orthorhombic thallium iodide (space group Cmcm); PET-MAD-S 1.6 (machine-learned potential) (remark: doubtful: it includes the strain energy of another functional's geometry); energy relative to the CsCl-type phase: -10.79 meV/atom